First-principles data

| crystal | symmetry | system | method | remark | result | experiment |
|---|---|---|---|---|---|---|
| Fe2CoPd | P4/mmm, tetragonal | -0.5% biaxial strain in the (001) plane | DFT (PBEsol) | - | electronic density of states near the Fermi level (within about 0.2 eV) 0.750 states/eV per atom; ⟨vF⟩ 3.338 10⁵ m/s; spin polarisation near the Fermi level -59.71 %; maximum atom-resolved spin moment 2.789 Bohr magnetons; energy relative to the unstrained structure 0.562 meV atom⁻¹; average in-plane normal stress (+ tensile, − compressive) -1.048 GPa | - |
| LuRu3C | Pm-3m, cubic | -1.2% biaxial strain in the (110) plane | DFT (PBEsol) | - | electronic density of states near the Fermi level (within about 0.2 eV) 0.711 states/eV per atom; energy relative to the unstrained structure 6.280 meV atom⁻¹; average in-plane normal stress (+ tensile, − compressive) -6.080 GPa | - |
| Ni3Sn2Sb2 | Cm, monoclinic | -0.8% biaxial strain in the (001) plane | DFT (PBE) | - | electronic density of states near the Fermi level (within about 0.2 eV) 0.408 states/eV per atom | - |
| NbRh | P4/mmm | - | r2SCAN meta-GGA | - | electronic density of states near the Fermi level (within about 0.2 eV) 0.789 states/eV per atom; ⟨vF⟩ 6.326 10⁵ m/s; Voigt–Reuss–Hill shear modulus 82.27 GPa; Young's modulus (Voigt–Reuss–Hill average) 221.4 GPa; single-crystal elastic constant C11 386.3 GPa; single-crystal elastic constant C12 134.7 GPa | - |
| CoSi2 | P-3m1, trigonal | at 4 GPa | DFT (PBEsol) | - | electronic density of states near the Fermi level (within about 0.2 eV) 0.529 states/eV per atom; ⟨vF⟩ 4.502 10⁵ m/s | - |
| TiMoS4 | Cm | - | r²SCAN+D3(BJ) | - | electronic density of states near the Fermi level (within about 0.2 eV) 0.547 states/eV per atom | - |
| RuNiCu | Fmm2, orthorhombic | at 15 GPa | AM05 | - | electronic density of states near the Fermi level (within about 0.2 eV) 1.305 states/eV per atom; ⟨vF⟩ 2.793 10⁵ m/s | - |
| GeSb2Se2Te2 | R-3m, rhombohedral | - | TPSS | - | electronic density of states near the Fermi level (within about 0.2 eV) 0.437 states/eV per atom | - |
| TaMoS4 | - | two-dimensional structure, on the lattice of TaMoSe4 | DFT (PBEsol) | - | electronic density of states near the Fermi level (within about 0.2 eV) 0.391 states/eV per atom | - |
| SnHg3Se2Te2 | Pm | - | r2SCAN meta-GGA | - | electronic density of states near the Fermi level (within about 0.2 eV) 0.399 states/eV per atom | - |
| Ta | Im-3m, cubic | - | AM05 | - | electronic density of states near the Fermi level (within about 0.2 eV) 1.362 states/eV per atom; ⟨vF⟩ 5.885 10⁵ m/s | - |
| AgAuO | P4/mmm, tetragonal | at 2.5 GPa | DFT (PBEsol) | - | electronic density of states near the Fermi level (within about 0.2 eV) 0.232 states/eV per atom; ⟨vF⟩ 7.842 10⁵ m/s | - |
| PbGaSnH | P3m1, trigonal | - | DFT-LDA | doubtful | electronic density of states near the Fermi level (within about 0.2 eV) 0.167 states/eV per atom | - |
| HfNb3N4 | Pm-3m | - | DFT (PBE) | - | electronic density of states near the Fermi level (within about 0.2 eV) 0.452 states/eV per atom | - |
| TaNbC2 | Pmm2, orthorhombic | on the lattice of TaNbN2 | SCAN | - | electronic density of states near the Fermi level (within about 0.2 eV) 0.684 states/eV per atom; ⟨vF⟩ 4.140 10⁵ m/s | - |
| RuFe | Cmmm, orthorhombic | - | LDA (VWN) | - | electronic density of states near the Fermi level (within about 0.2 eV) 1.411 states/eV per atom; ⟨vF⟩ 3.506 10⁵ m/s; spin polarisation near the Fermi level -3.39 %; maximum atom-resolved spin moment 2.568 Bohr magnetons | - |
| FePt2Co | P4/mmm | - | DFT (PBEsol) | - | electronic density of states near the Fermi level (within about 0.2 eV) 0.773 states/eV per atom; ⟨vF⟩ 3.847 10⁵ m/s; spin polarisation near the Fermi level -43.00 %; maximum atom-resolved spin moment 2.973 Bohr magnetons | - |
| LaCu2 | P6/mmm, hexagonal | - | PBEsol+SOC | - | electronic density of states near the Fermi level (within about 0.2 eV) 0.607 states/eV per atom; ⟨vF⟩ 5.395 10⁵ m/s | - |
| L11 NiCu | - | -1.2% biaxial strain in the (0001) plane | r2SCAN meta-GGA | doubtful | electronic density of states near the Fermi level (within about 0.2 eV) 0.733 states/eV per atom; spin polarisation near the Fermi level -42.77 %; maximum atom-resolved spin moment 0.308 Bohr magnetons | - |
| Fe | Im-3m, cubic | +1.6% biaxial strain in the (001) plane, other dimensions held | DFT (PBE) | - | electronic density of states near the Fermi level (within about 0.2 eV) 0.894 states/eV per atom; ⟨vF⟩ 4.285 10⁵ m/s; spin polarisation near the Fermi level 47.16 %; maximum atom-resolved spin moment 2.133 Bohr magnetons | unstrained Fe (bcc, Im-3m): ordered moment = 2.2 μB (for Fe, 0 K, neutron diffraction) |
| C11b NbSi2 | - | - | DFT (PBE) | - | electronic density of states near the Fermi level (within about 0.2 eV) 0.314 states/eV per atom; ⟨vF⟩ 6.737 10⁵ m/s | - |
| HfMoN2 | P-3m1, trigonal | - | DFT (PBE) | doubtful: the k-mesh, or the interpolation on it, may be too coarse | electronic density of states near the Fermi level (within about 0.2 eV) 0.283 states/eV per atom; ⟨vF⟩ 3.465 10⁵ m/s | - |
| LaIr3B2 | P6/mmm, hexagonal | - | DFT (PBE) | doubtful | electronic density of states near the Fermi level (within about 0.2 eV) 0.379 states/eV per atom | - |
| In2CTe | R-3m, rhombohedral | at 1.5 GPa | SCAN | - | electronic density of states near the Fermi level (within about 0.2 eV) 0.306 states/eV per atom; ⟨vF⟩ 8.503 10⁵ m/s | - |
| Mn2GaAl2Pb | P4mm | on the lattice of Mn2GaAl2Ge | DFT-LDA | - | electronic density of states near the Fermi level (within about 0.2 eV) 0.350 states/eV per atom; spin polarisation near the Fermi level -11.28 %; maximum atom-resolved spin moment 1.869 Bohr magnetons | - |
| TiVO4 | I-4m2, tetragonal | +1% uniaxial strain along [001], other dimensions held | DFT (PBE) | - | electronic density of states near the Fermi level (within about 0.2 eV) 0.556 states/eV per atom; spin polarisation near the Fermi level 96.37 %; maximum atom-resolved spin moment 0.801 Bohr magnetons; energy relative to the unstrained structure 0.580 meV atom⁻¹; uniaxial stress (tension positive) 1.675 GPa | - |
| TaMoCo6 | P-6m2, hexagonal | - | r2SCAN meta-GGA | - | electronic density of states near the Fermi level (within about 0.2 eV) 0.921 states/eV per atom | - |
| Ti6GaAs | P-6m2, hexagonal | -1% biaxial strain in the (0001) plane | DFT-LDA | - | electronic density of states near the Fermi level (within about 0.2 eV) 0.921 states/eV per atom | - |
| B2 LaMg | Pm-3m, cubic | - | MS2 | - | electronic density of states near the Fermi level (within about 0.2 eV) 1.041 states/eV per atom; ⟨vF⟩ 3.533 10⁵ m/s | - |
| fluorite-type PtSn2 | Fm-3m, cubic | - | WC | - | electronic density of states near the Fermi level (within about 0.2 eV) 0.341 states/eV per atom; ⟨vF⟩ 9.015 10⁵ m/s | - |
| Ca6SnBiN2 | Fm-3m, cubic | - | DFT (PBEsol) | - | electronic density of states near the Fermi level (within about 0.2 eV) 0.462 states/eV per atom; Voigt–Reuss–Hill shear modulus 44.49 GPa; Young's modulus (Voigt–Reuss–Hill average) 106.6 GPa; single-crystal elastic constant C11 114.1 GPa; single-crystal elastic constant C12 31.17 GPa; single-crystal elastic constant C44 46.62 GPa | - |
| Ga3NAs2 | P3m1, trigonal | - | r²SCAN+D3(BJ) | - | electronic density of states near the Fermi level (within about 0.2 eV) 0.092 states/eV per atom | - |